Simulation summary

With r2SCAN molecular dynamics, we obtain for the recoil ejection of Si(OH) from the surface of Si0.5Ge0.5(100), with OH on each dimer's Si and H on its Ge, on alternate sides of the row (kick along the outward normal to the group Si(OH) as a whole, which has 2 Si-Ge and 1 Si-Si bonds to the surface and whose Si lies 2.13 Å below the highest atom, 1.22 nm² cell at 0 K, one trajectory after a recoil of 8.098 eV) a gain in potential energy (at 8.8 fs) of 0.94 eV, a gain in potential energy (at 19.3 fs) of 2.90 eV, a gain in potential energy (at 31.3 fs) of 4.53 eV, a gain in potential energy (at 46.3 fs) of 5.12 eV, a gain in potential energy (at 62.8 fs) of 5.41 eV and a gain in potential energy (at 80.8 fs) of 5.75 eV. With harmonic transition-state theory on r2SCAN+rVV10//rev-vdW-DF2, we obtain for the reaction Si2Cl6* → SiCl2SiCl3* + Cl* on Si-terminated IrSi(011) (axes b < a < c) precovered with 19.1 Ir per nm² (1.57 nm² cell) (remark: the same calculation in rev-vdW-DF2 missed its lab check on clean surfaces' barriers; the surface itself rearranges; the saddle is mainly another motion than the bond's breaking; may be too fast, as any rise to the separated fragments isn't counted) a log10 of the forward rate constant in s⁻¹ (200 °C) of 11.1, a log10 of the forward rate constant in s⁻¹ (300 °C) of 11.3, a log10 of the forward rate constant in s⁻¹ (400 °C) of 11.4 and a log10 of the reaction probability per collision from the gas (300 °C) of 0.0. Calculations on an O atom (bonded to 1 In and 3 Zn; 2.95 Å from the defect) at an O vacancy holding two H (charge +2; as one H on metal and a hydroxyl; the missing O was bonded to 2 In, 1 Ga and 1 Zn; nearest metals In at 2.2 Å, Zn at 2.2 Å, In at 2.3 Å, Ga at 2.3 Å and In at 3.4 Å) in a-InGaZnO (In:Ga:Zn = 5:1:3) with DFT-r2SCAN (remark: not checked against measurements; a learned potential made the glass; without the cell's charged background, about 0.2 eV higher per unit of positive charge; with the core hole its sign may differ) yield an initial-state O 1s binding-energy shift (relative to its element's mean in the defect-free film) of -0.14 eV and an initial-state O 1s binding-energy shift (relative to the same atom without the defect) of 0.02 eV. With LAK on r2SCAN+rVV10 geometries, we obtain for hexagonal 2H-MoS2 (P63/mmc) with S sites 1.56% occupied by N (5.8×10²⁰ dopants/cm³) (bulk layered crystal, periodic array of neutral dopants, at the undoped r2SCAN+rVV10 lattice, no spin-orbit coupling) (remark: not checked against measurements) a shift on doping of the lowest level into which the valence band edge splits of -0.597 eV, a spectral weight of the lowest level into which the valence band edge splits of 14 %, a shift on doping of the second-lowest level into which the valence band edge splits of 0.133 eV and a spectral weight of the second-lowest level into which the valence band edge splits of 84 %. Calculations on [Sb(C2H3O2)2(OH)(H2O)]⁰(aq) (seesaw, singlet, ligand bound by 2 carboxyl O; ligand, in any protonation state: acetate) with ωB97M-V/SMD//B3LYP-D4 with no outer waters yield a HOMO energy of -9.901 eV, a LUMO energy (may be a diffuse state) of 0.624 eV, a continuum solvation energy of -95.4 kJ/mol and a dipole moment of 4.14 D. Calculations on the complex formed by oxygen in an interstitial position and an aluminum vacancy in Al2Ti intermetallic in Cmmm (vacancy on the 2b Al site, with the a axis shorter than b) with LAK + defect scattering theory (remark: not checked against measurements) yield a residual resistivity in the dilute limit (averaged over directions) of 32.4 μΩ cm per at.%. With DFT-PBEsol, we obtain for the band of the antisymmetric Al-O stretch of O bonded to three Al and Mo (2 modes per cell) at the reacting site after the step MoCl5 → MoCl4* + Cl* on Al2O3(0001) (α phase, bare surface) (1.4 nm² cell) (remark: not checked against measurements; the product may have lower forms; less sure, as it couples to atoms that were held) an infrared intensity (per cell, field normal to the surface) of 40 km/mol. Calculations on the complex formed by oxygen-site fluorine and hafnium-site strontium in monoclinic hafnia (charge 0, spin 1/2, on the O site with 3 Hf at a mean 2.08 Å, about C1 symmetry, nucleus: Hf with 7 O at 2.02 to 2.43 Å, 2.03 Å from the atom with the most spin) with r2SCAN on HSE06 geometries (remark: this charge is never the stable one; the isotropic part lacks core polarization) yield an isotropic ¹⁷⁷Hf hyperfine coupling a of -21.4 MHz and an axial ¹⁷⁷Hf hyperfine coupling b (A∥ = a + 2b) of -0.84 MHz. With DFT-PBEsol, we obtain for Sn at the (21-31) twin boundary in hcp Ru (1.07 solute atoms per nm²) (remark: the same calculation in r2SCAN missed its lab check) a segregation energy from its most stable site in bulk Ru (negative if bound) (most stable site) of -1.24 eV. Calculations on 1.56 at.% V-substituted Ge (Fd-3m, impurity density 6.8×10²⁰ cm⁻³) (periodic array of neutral dopants, at the undoped r2SCAN lattice, no spin-orbit coupling, conduction band edge taken at L) with HSE06 on r2SCAN geometries (remark: not checked against measurements) yield a band velocity relative to the undoped band's (corrected for the array's band folding, at the Fermi surface) of 0.85, a spectral weight kept by the unfolded band (at the Fermi surface) of 86 %, a share of the band on V (at the Fermi surface) of 7.3 % and a share of the band on the replaced atom before doping (at the Fermi surface) of 1.6 %. Calculations on B on Mg's site next to Sc on Mg's site in MgO in Fm-3m (charge -1, spin 1/2, about Cs symmetry, nucleus: Mg with 6 O at 2.01 to 2.40 Å and 1 B at 2.33 Å, 2.33 Å from the atom with the most spin, mean of 2 alike) with DD-PBE0 on HSE06 geometries yield a quadrupole coupling eQVzz/h of ²⁵Mg of -2.53 MHz and a net spin on the atom (in its Voronoi cell) of 0.022 electrons. Calculations on the aqueous cleavage of the Si-Ge bond of SiH-Ge at a corner of a ten-atom cage cut from silicon and capped with H, as on a (111) face, with Si elsewhere (a cluster model of SiGe) by water (3 further explicit waters, in pure water, associative path) with PBE0-D3(BJ)/SMD//B3LYP-D4 (remark: this method missed its lab check; rough, as its top isn't a saddle; ωB97M-V's barriers for Ge and SiGe are far above those from measured etch rates) yield a Gibbs energy barrier at 25 °C (largest rise from the reactants or any minimum reached first) of 124.9 kJ/mol and a log10 of the Eyring rate per bond in s⁻¹ (25 °C, in pure water) of -9.1. Calculations on gaseous PH(tBu) (name: (tert-butyl)hydridophosphorus) with G0W0@ωB97X-D3(BJ)//ωB97X-D3(BJ) (remark: not checked against measurements) yield a binding energy of occupied level 1 (counted from the highest, with levels of like energy grouped) of 8.8 eV, a binding energy of occupied level 2 (counted from the highest, with levels of like energy grouped) of 9.7 eV, a binding energy of occupied level 3 (counted from the highest, with levels of like energy grouped) of 10.1 eV, a binding energy of occupied level 4 (counted from the highest, with levels of like energy grouped) of 11.6 eV, a binding energy of occupied level 5 (counted from the highest, with levels of like energy grouped) of 12.2 eV and a binding energy of occupied level 6 (counted from the highest, with levels of like energy grouped) of 13.4 eV. Calculations on an I atom (bonded to H, and to 2 Mo of the surface) of intact adsorbed HI on Mo(110) (clean surface) (coverage 0.89 per nm²) with r2SCAN ΔSCF on r2SCAN+rVV10 geometries (remark: its lab check passed, but had no case like this; at best metastable, as a reacted form is lower) yield a core-level I 3d5/2 binding energy (from the Fermi level, calibrated to one measured line) of 620.99 eV. With DFT-r2SCAN, we obtain for S diffusion along the Σ5 (001) twist grain boundary in fcc Ir (remark: this method missed its lab check) an energy of the substitutional S above the most stable state of S there of 0.00 eV, an energy of the pair of substitutional S and a vacancy on Ir sites above the most stable state of S there of 0.48 eV and an energy of the S interstitial or interstitialcy above the most stable state of S there of 1.25 eV. Calculations on SiHMe3 adsorbed on bare hexagonal La2O3(0001) (coverage 0.83 per nm², intact) with r2SCAN+rVV10 (remark: at best metastable, as a reacted form is lower in r2SCAN+rVV10) yield a net Bader charge on the adsorbate of -0.01 e and a vacuum level shift on adsorption of -0.26 eV. With r2SCAN+rVV10//rev-vdW-DF2, we obtain for SiF3I(ads) on Mo5Si3(110) with Si termination (remark: the same calculation in rev-vdW-DF2 missed its lab check) an adsorption energy (negative if bound) of -0.42 eV and a formation energy (against HF(g), SiH4(g), HI(g) and H2(g)) of -5.15 eV. Calculations on the band of the C-C stretch of CH3 bonded to C (mixed with the N-C stretch of CH3 bonded to N; N-C stretch of CH2 bonded to C and N; the 2nd highest in wavenumber of 3 such; one mode per cell) at the reacting site after the step O-H* + Hf(NEtMe)4 → O-Hf(NEtMe)3* + HNEtMe on Ge(100)-2×1 saturated with one OH and one H per dimer (OH groups aligned on one side of the row) (1.3 nm² cell) with rev-vdW-DF2 (remark: the product may have lower forms) yield a harmonic wavenumber of 978 cm-1. With r2SCAN-D4/SMD//B3LYP-D4 with no outer waters and a literature proton hydration energy, we obtain for the aqueous equilibrium [In(C3H4N2)2(H2O)4]³⁺ ⇌ [In(C3H4N2)2(OH)(H2O)3]²⁺ + H⁺ (ligand, in any protonation state: pyrazole) (remark: the same calculation in ωB97M-V/SMD missed its lab check; the method's mean absolute error on like measurements is 4.0 log units) a pKa at 25 °C of -0.2. Calculations on cobalt in an interstitial position in zirconium dioxide in Pca21 with DD-RSH-CAM yield a distance from the Co atom to its nearest neighbour, O (charge -2) of 2.00 Å. With PBEsol + Landauer transport, we obtain for Cl substituting for Al at the Σ5 (310)[001] symmetric tilt grain boundary in θ-CuAl2 (1.1 solute atoms per nm²) (remark: the same calculation in r2SCAN missed its lab check on pure metals' clean boundaries; may include another fault beside the boundary; may not be converged) a specific resistance added to the clean boundary's of 0.191 fΩ m², a specific resistance of 0.639 fΩ m², a mean electron reflection probability of 37.9 % and a Landauer conductance per area of 0.5938 ×10¹⁵ S/m². Calculations on the aqueous cleavage of the B-O bond of B(OH)F-OSi(OH)3 (a cluster model of borosilicate glass) by HO2⁻ (keeping its O-O bond) (3 further explicit waters, etchant at 1 mol/L, an alternative to the lowest path found, associative path) with LC-ωPBE-D3(BJ)/SMD//B3LYP-D4 (remark: this method missed its lab check) yield a Gibbs energy barrier at 25 °C (largest rise from the reactants or any minimum reached first) of 88.4 kJ/mol. With DFT-HSE06, we obtain for the complex formed by carbon-site sulfur and nitrogen in an interstitial position in 4H-silicon carbide (on the hexagonal site of C, net spin 1 μB at charge 0 and 0 μB at charge -1, in a metastable form at charge -1) (remark: one charge is never the lowest (negative U); one charge would lose its carrier to a band) a transition level above valence band (0/-1) of 3.14 eV and a transition level below conduction band (0/-1) of 0.00 eV. With rev-vdW-DF2, we obtain for the reaction Si2H6* + Cl* → SiH3SiH2* + HCl* on Ni-terminated δ-Ni2Si(100) (axes b < a < c) precovered with 5.7 Cl per nm² (1.05 nm² cell) (remark: not checked against measurements; the layer rearranges into a higher form than its reference, and a lower one may exist; it may split as it lands; an adsorbed state may be short-lived; an adsorbate has partly split) a reaction energy (each species adsorbed separately) of -0.06 eV. With DFT-r2SCAN, we obtain for an O atom (bonded to 4 Zn; 3.29 Å from the defect) at interstitial H (charge -1; as a hydroxyl; nearest metals Zn at 2.3 Å, In at 2.5 Å, Zn at 2.6 Å, In at 2.8 Å and In at 2.8 Å) in a-InGaZnO (In:Ga:Zn = 2:1:3) (remark: such values missed their lab check; a learned potential made the glass; it may ionize in a larger cell; metals trap two of the electrons, and in HSE06 such forms are almost never as stable as charge +1) a quadrupole coupling C_Q of ¹⁷O of -2.81 MHz and a field-gradient asymmetry η of 0.84. Calculations on a suspended 0.76 nm diameter [100]-oriented nanowire of hafnium nitride in Fm-3m (18 atoms per repeat, as Hf9N9, 300 K, current along the wire) with PBEsol on rescaled r2SCAN geometries (remark: not checked against measurements) yield a ballistic conductance (Fermi level shifted by -0.2 eV) of 5.10 G₀, a ballistic conductance (Fermi level shifted by -0.1 eV) of 5.85 G₀, a ballistic conductance (Fermi level shifted by +0.1 eV) of 8.31 G₀ and a ballistic conductance (Fermi level shifted by +0.2 eV) of 9.60 G₀. Calculations on a Ga atom (bonded to 5 O; 3.94 Å from the defect) at interstitial H (charge -1; as H on metal; nearest metals In at 1.8 Å, In at 2.2 Å, In at 2.8 Å, Ga at 3.6 Å and In at 3.6 Å) in amorphous In-Ga-Zn oxide (In:Ga:Zn = 3:1:1) with DFT-r2SCAN (remark: not checked against measurements; a learned potential made the glass; the structure isn't a minimum in HSE06; usually not the lowest form at this charge; includes a lasting rearrangement of the glass; without the cell's charged background, about 0.2 eV higher per unit of positive charge; with the core hole its sign may differ) yield an initial-state Ga 1s binding-energy shift (relative to its element's mean in the defect-free film) of -0.46 eV and an initial-state Ga 1s binding-energy shift (relative to the same atom without the defect) of -0.20 eV. With r2SCAN+rVV10, we obtain for a neutral Te atom on Si's site in clean Si(001)-2×1, strained by +3.0% in its plane (2.51 nm² cell) (remark: includes a rearrangement of the surface) a mean length of the Te atom's bonds to the host (in the top atomic layer) of 2.68 Å, a mean length of the Te atom's bonds to the host (in the second atomic layer) of 2.69 Å and a mean length of the Te atom's bonds to the host (in the fourth atomic layer (under a dimer row)) of 2.84 Å. With HSE06 on r2SCAN+rVV10 geometries, we obtain for tetragonal (P42/nmc) HfO2:Ba with Ba at a cation-site fraction of 6.25% and compensating V_O at an O-site fraction of 3.12% (clamped to the polar phase's (001) plane at -2% biaxial strain, in its own lowest orientation, one quasi-random Hf30Ba2O62 cell) (remark: not checked against measurements; the tetragonal cell is distorted, and is tetragonal only on average) a computed band gap (counting any defect levels) of 5.81 eV. Calculations on the complex formed by hafnium-site titanium and hydrogen in an interstitial position in ordered Hf0.5Zr0.5O2 in Pc (polar orthorhombic phase, Hf and Zr in alternate (001) planes, charge -2, spin 1/2, about C1 symmetry, nucleus: Ti with 7 O at 2.05 to 2.51 Å, part of the defect and with the most spin) with PBEsol on HSE06 geometries (remark: not checked against measurements) yield a quadrupole coupling eQVzz/h of ⁴⁷Ti of 41.3 MHz. With DFT-r2SCAN, we obtain for an O atom (bonded to 1 Ga and 3 Zn; 3.38 Å from the defect) at an O vacancy (charge 0; the missing O was bonded to 1 Ga and 3 Zn; nearest metals Ga at 1.5 Å, Zn at 1.6 Å, Zn at 2.7 Å, Zn at 2.8 Å and Zn at 3.1 Å) in amorphous gallium zinc oxide with an atomic Ga:Zn ratio of 1:5 (remark: such values missed their lab check; a learned potential made the glass; the sign means little, as η is near 1) a quadrupole coupling C_Q of ¹⁷O of 4.16 MHz and a field-gradient asymmetry η of 0.92. With DFT-HSE06, we obtain for the complex formed by indium-site gallium and indium-site molybdenum in bixbyite indium(III) oxide in Ia-3 (in its lowest form at each charge) (remark: not checked against measurements) a relaxation volume (charge +2, Fermi level at the valence band top) of -10.4 Å³ and a relaxation volume (charge +2, Fermi level at the conduction band bottom) of 1.5 Å³.